hydroxylated (101) face of α-cristobalite SiO₂ with 4.9 OH nm⁻² present as single silanols, loss peak (mostly the O-H stretch of weakly hydrogen-bonded OH bonded to Si) in the infrared difference spectrum (after less before, reacting groups only, field normal to the surface, 20 cm-1 line width) of the step O-HfCl3* + MeNH2 → O-HfCl2(NHMe)* + HCl (earlier: HfCl4 binds at O-H and loses Cl as HCl), simulation cell of 1.6 nm²
functional: r2SCAN+rVV10
remark: not checked against measurements; the product may have lower forms
infrared intensity lost (per cell, as that of one line of the same height): 73 km/mol

clean Ru(0001), loss peak (mostly the antisymmetric C-H stretch of CH3 bonded to Si) in the infrared difference spectrum (after less before, reacting groups only, field normal to the surface, 20 cm-1 line width) of the step Cl* + SiMe3* → SiMe3Cl (earlier: SiMe3Cl dissociates at its bond to Cl), simulation cell of 1.0 nm²
functional: r2SCAN+rVV10
remark: not checked against measurements; the product may have lower forms
infrared intensity lost (per cell, as that of one line of the same height): 3.1 km/mol